{"formula": "monoclinic TiS3(001)/monoclinic InTaO4(010) interface", "xc": "r2SCAN+rVV10 with HSE06 band edges", "VBO (film relative to the substrate) [eV]": 1.64, "CBO (film relative to the substrate) [eV]": -2.64}
{"formula": "cubic CaSe(100)/tetragonal Ba3In2O6(001) interface", "xc": "r2SCAN+rVV10 with HSE06 band edges", "VBO (film relative to the substrate) [eV]": 1.95, "CBO (film relative to the substrate) [eV]": 2.68}
{"formula": "Fm-3m Rb2O(100) on Fm-3m NaH(100)", "xc": "r2SCAN+rVV10 with HSE06 band edges", "VBO (film relative to the substrate) [eV]": 2.69, "CBO (film relative to the substrate) [eV]": 0.542}
{"formula": "orthorhombic MgSiN2(100)/orthorhombic ScAlN2(010) [wurtzite (10-10)] interface", "xc": "r2SCAN+rVV10 with HSE06 band edges", "VBO (film relative to the substrate) [eV]": 0.0493, "CBO (film relative to the substrate) [eV]": 1.43}
{"formula": "cubic NaBr(100)/orthorhombic Rh2S3(100) interface", "xc": "r2SCAN+rVV10 with HSE06 band edges", "VBO (film relative to the substrate) [eV]": -2.69, "CBO (film relative to the substrate) [eV]": 1.50}
{"formula": "tetragonal ZnF2(100)/monoclinic Te2O5(001) interface, coincidence cell 3", "xc": "r2SCAN+rVV10 with HSE06 band edges", "VBO (film relative to the substrate) [eV]": -1.57, "CBO (film relative to the substrate) [eV]": 1.25}
{"formula": "trigonal Te(10-10)/t-HfO2(001) interface", "xc": "r2SCAN+rVV10 with HSE06 band edges", "VBO (film relative to the substrate) [eV]": 3.96, "CBO (film relative to the substrate) [eV]": -1.93}
{"formula": "Fm-3m SrS(100) on I-42d MgSiAs2(101)", "xc": "r2SCAN+rVV10 with HSE06 band edges", "VBO (film relative to the substrate) [eV]": -1.49, "CBO (film relative to the substrate) [eV]": 0.171}
{"formula": "cubic GaN(110)/spinel MgSc2S4(110) interface", "xc": "r2SCAN+rVV10 with HSE06 band edges", "VBO (film relative to the substrate) [eV]": -0.122, "CBO (film relative to the substrate) [eV]": 0.273}
{"formula": "rhombohedral RbTmS2(0001)/trigonal MgAl2C2(0001) interface", "xc": "r2SCAN+rVV10 with HSE06 band edges", "remark": "4f levels left out", "VBO (film relative to the substrate) [eV]": 1.96, "CBO (film relative to the substrate) [eV]": 2.62}
{"formula": "trigonal MgCl2(0001)/rhombohedral Al4C3(0001) interface", "xc": "r2SCAN+rVV10 with HSE06 band edges", "VBO (film relative to the substrate) [eV]": -4.53, "CBO (film relative to the substrate) [eV]": 0.328}
{"formula": "Fm-3m LiF(100) on F-43m SiGe(110)", "xc": "r2SCAN+rVV10 with HSE06 band edges", "VBO (film relative to the substrate) [eV]": -4.45, "CBO (film relative to the substrate) [eV]": 6.39}
{"formula": "monoclinic TaON(100)/cubic ZrO2(110) interface", "xc": "r2SCAN+rVV10 with HSE06 band edges", "VBO (film relative to the substrate) [eV]": -0.550, "CBO (film relative to the substrate) [eV]": -2.47}
{"formula": "cubic NaCl(100)/cubic CuBr(100) interface", "xc": "r2SCAN+rVV10 with HSE06 band edges", "VBO (film relative to the substrate) [eV]": -3.03, "CBO (film relative to the substrate) [eV]": 1.47}
{"formula": "Fd-3m C(110) on F-43m ScNiBi(110)", "xc": "r2SCAN+rVV10 with HSE06 band edges", "VBO (film relative to the substrate) [eV]": -1.13, "CBO (film relative to the substrate) [eV]": 3.97}
{"formula": "cubic LiBr(100)/cubic SiGe(110) interface", "xc": "r2SCAN+rVV10 with HSE06 band edges", "VBO (film relative to the substrate) [eV]": -3.10, "CBO (film relative to the substrate) [eV]": 2.02}
{"formula": "Fm-3m MgO(100) on I4/mcm SrS2(100), fit 4", "xc": "r2SCAN+rVV10 with HSE06 band edges", "VBO (film relative to the substrate) [eV]": -1.77, "CBO (film relative to the substrate) [eV]": 2.55}
{"formula": "P42/mnm MgSb2O6(100) on P-421m BaS3(001)", "xc": "r2SCAN+rVV10 with HSE06 band edges", "VBO (film relative to the substrate) [eV]": -2.72, "CBO (film relative to the substrate) [eV]": -1.90}
{"formula": "B1 KF(100)/orthorhombic CaCl2(010) interface", "xc": "r2SCAN+rVV10 with HSE06 band edges", "VBO (film relative to the substrate) [eV]": -0.0737, "CBO (film relative to the substrate) [eV]": 1.28}
{"formula": "cubic CdS(110)/cubic Y2Ti2O7(110) interface", "xc": "r2SCAN+rVV10 with HSE06 band edges", "VBO (film relative to the substrate) [eV]": 1.41, "CBO (film relative to the substrate) [eV]": -0.978}
{"formula": "Pnma YF3(101) on P63mc CdSe(11-20)", "xc": "r2SCAN+rVV10 with HSE06 band edges", "VBO (film relative to the substrate) [eV]": -5.11, "CBO (film relative to the substrate) [eV]": 3.74}
{"formula": "hexagonal AlN(10-10)/TiO2(110) [P42/mnm] interface", "xc": "r2SCAN+rVV10 with HSE06 band edges", "VBO (film relative to the substrate) [eV]": 1.06, "CBO (film relative to the substrate) [eV]": 3.33}
{"formula": "cubic BaF2(111)/tetragonal CaMoO4(001) interface", "xc": "r2SCAN+rVV10 with HSE06 band edges", "VBO (film relative to the substrate) [eV]": -1.70, "CBO (film relative to the substrate) [eV]": 2.32}
{"formula": "tetragonal ZnF2(110)/cubic ZnTe(110) interface", "xc": "r2SCAN+rVV10 with HSE06 band edges", "VBO (film relative to the substrate) [eV]": -4.72, "CBO (film relative to the substrate) [eV]": -0.600}
{"formula": "cubic SrF2(110)/tetragonal ZnGa2Te4(100) interface", "xc": "r2SCAN+rVV10 with HSE06 band edges", "VBO (film relative to the substrate) [eV]": -3.10, "CBO (film relative to the substrate) [eV]": 4.43}
{"formula": "cubic GaP(110)/cubic Y2O3(110) interface", "xc": "r2SCAN+rVV10 with HSE06 band edges", "VBO (film relative to the substrate) [eV]": 3.05, "CBO (film relative to the substrate) [eV]": -0.417}
{"formula": "half-Heusler YPtSb(110)/rhombohedral NaHoS2(10-14) interface", "xc": "r2SCAN+rVV10 with HSE06 band edges", "remark": "4f levels left out", "VBO (film relative to the substrate) [eV]": 2.67, "CBO (film relative to the substrate) [eV]": 0.198}
{"formula": "B1 MgO(100)/cubic Li2AgSb(100) interface", "xc": "r2SCAN+rVV10 with HSE06 band edges", "VBO (film relative to the substrate) [eV]": -4.64, "CBO (film relative to the substrate) [eV]": 1.39}
{"formula": "cubic LiCl(100)/orthorhombic CsS(011) interface", "xc": "r2SCAN+rVV10 with HSE06 band edges", "VBO (film relative to the substrate) [eV]": -3.98, "CBO (film relative to the substrate) [eV]": 1.21}
{"formula": "orthorhombic Al2TiO5(010)/tetragonal AlInP2(100) [zincblende (110)] interface", "xc": "r2SCAN+rVV10 with HSE06 band edges", "VBO (film relative to the substrate) [eV]": -2.67, "CBO (film relative to the substrate) [eV]": -0.136}
{"formula": "tetragonal PbTiO3(210)/orthorhombic MoO3(100) interface", "xc": "r2SCAN+rVV10 with HSE06 band edges", "VBO (film relative to the substrate) [eV]": 2.81, "CBO (film relative to the substrate) [eV]": 2.47}
{"formula": "trigonal CaI2(0001)/hexagonal perovskite Ba5Nb4O15(0001) interface", "xc": "r2SCAN+rVV10 with HSE06 band edges", "VBO (film relative to the substrate) [eV]": -0.610, "CBO (film relative to the substrate) [eV]": -0.432}